{"compound": "Ba2MgAg3Sn4", "space_group": "P-4m2, #115", "system": "V_Ag^{0} (5-fold site), 30-atom cell, from the pure elements", "method": "r²SCAN+SOC", "remark": "doubtful: it includes the strain energy of another functional's geometry", "formation energy [eV]": 0.81}
{"compound": "ordered Sn0.5Ge0.5Si2N4", "space_group": "I-4, #82", "system": "Ge_i^{0}, 28-atom cell, from the pure elements", "method": "MS0", "remark": "doubtful: it includes the strain energy of another functional's geometry", "formation energy [eV]": 7.28}
{"compound": "MnAu5Cu", "space_group": "P4/mmm", "system": "neutral C interstitial, 28-atom cell, from the pure elements", "method": "MS-PBEl", "remark": "doubtful: it includes the strain energy of another functional's geometry", "formation energy [eV]": 3.61}
{"compound": "CaB2NbO6", "space_group": "R-3, #148", "system": "Li_i^{0}, 40-atom cell, from the pure elements", "method": "DFT (PBEsol)", "formation energy [eV]": 0.67}